Crystal  Case  Method  Remark  Long-range Em from the lowest-energy site in the +2 charge state [eV]
V_O defect in amorphous InGaZnO₄ with a low density of 5.24 g/cm³  168-atom supercell, sample 2  DD-PBE0  a learned potential made the glass; not checked against measurements  1.53